Calculated properties

- Ba4Cu2S5O in C2/m: PBEsol formation energy from the elements -1.56 eV atom⁻¹